{"compound": "ordered Mg₀.₈Hg₀.₂S", "space_group": "R3m", "system": "sulfur vacancy defect (Vac_{S}), crystallographic site 3a located at 0, 0, 0.95", "method": "HSE06", "remark": "further charges may be stable", "trap level Et − Ev (2+/0) [eV]": 0.73, "trap depth Ec − Et (2+/0) [eV]": 1.56, "trap level Et − Ev (0/2-) [eV]": 2.09, "trap depth Ec − Et (0/2-) [eV]": 0.20}
{"compound": "scheelite-type CaZnF₄", "system": "fluorine vacancy defect (Vac_{F})", "method": "r²SCAN with HSE06 band edges", "trap level Et − Ev (1+/1-) [eV]": 5.79, "trap depth Ec − Et (1+/1-) [eV]": 1.97}
{"compound": "MgHf₂O₅", "space_group": "Cmcm", "system": "promethium atom occupying a magnesium lattice site (Pm_{Mg})", "method": "r²SCAN with HSE06 band edges", "remark": "4f levels left out", "trap level Et − Ev (1-/2-) [eV]": 5.83, "trap depth Ec − Et (1-/2-) [eV]": 0.62, "trap level Et − Ev (2-/3-) [eV]": 6.22, "trap depth Ec − Et (2-/3-) [eV]": 0.24}
{"compound": "olivine-type Mg₂GeSe₄", "system": "selenium-on-germanium antisite (Se_{Ge})", "method": "r²SCAN with HSE06 band edges", "remark": "further charges may be stable", "trap level Et − Ev (1+/0) [eV]": 0.67, "trap depth Ec − Et (1+/0) [eV]": 1.76, "trap level Et − Ev (0/1-) [eV]": 1.69, "trap depth Ec − Et (0/1-) [eV]": 0.74, "trap level Et − Ev (1-/2-) [eV]": 1.99, "trap depth Ec − Et (1-/2-) [eV]": 0.44}
{"compound": "GeAt₄O₁₂", "space_group": "P-1", "system": "oxygen interstitial (Oᵢ)", "method": "r²SCAN with HSE06 band edges", "trap level Et − Ev (1+/0) [eV]": 0.87, "trap depth Ec − Et (1+/0) [eV]": 2.44, "trap level Et − Ev (0/2-) [eV]": 1.65, "trap depth Ec − Et (0/2-) [eV]": 1.65}
{"compound": "orthorhombic-I HfO2", "space_group": "Pbca", "system": "interstitial H", "method": "r²SCAN with HSE06 band edges", "trap level Et − Ev (1+/1-) [eV]": 4.18, "trap depth Ec − Et (1+/1-) [eV]": 1.79}
{"compound": "DyPSe₃S", "space_group": "P-1", "system": "nitrogen atom occupying a sulfur lattice site (N_{S})", "method": "r²SCAN+rVV10 with HSE06 band edges", "remark": "4f levels left out", "trap level Et − Ev (0/1-) [eV]": 0.88, "trap depth Ec − Et (0/1-) [eV]": 1.25}
{"compound": "ordered Hg₀.₂₅Cd₀.₇₅Se", "space_group": "Pmn2₁", "system": "selenium-on-cadmium antisite (Se_{Cd}), crystallographic site 2a located at 0, 0.83, 0.5", "method": "r²SCAN+rVV10 with HSE06 band edges", "trap level Et − Ev (2+/1+) [eV]": 0.20, "trap depth Ec − Et (2+/1+) [eV]": 0.93, "trap level Et − Ev (1+/0) [eV]": 0.40, "trap depth Ec − Et (1+/0) [eV]": 0.73}
{"compound": "InGeTe₃", "space_group": "P-31m", "system": "arsenic atom occupying a tellurium lattice site (As_{Te})", "method": "HSE06", "remark": "further charges may be stable", "trap level Et − Ev (2+/1-) [eV]": 0.25, "trap depth Ec − Et (2+/1-) [eV]": 0.80}
{"compound": "Ti₂Pd₂AlSb", "space_group": "I-42d", "system": "carbon atom occupying an antimony lattice site (C_{Sb})", "method": "HSE06", "trap level Et − Ev (1+/0) [eV]": 0.18, "trap depth Ec − Et (1+/0) [eV]": 0.69, "trap level Et − Ev (0/1-) [eV]": 0.40, "trap depth Ec − Et (0/1-) [eV]": 0.46}
{"compound": "normal spinel MgAl₂O₄", "system": "aluminum vacancy defect (Vac_{Al})", "method": "r²SCAN with HSE06 band edges", "trap level Et − Ev (2-/3-) [eV]": 3.67, "trap depth Ec − Et (2-/3-) [eV]": 3.50}
{"compound": "Bi₂Te₃", "space_group": "C2/m", "system": "tellurium-on-bismuth antisite (Te_{Bi}), Wyckoff site 4i, x = 0.23, y = 0, z = 0.69", "method": "r²SCAN+rVV10 with HSE06 band edges", "trap level Et − Ev (1+/0) [eV]": 0.54, "trap depth Ec − Et (1+/0) [eV]": 0.00}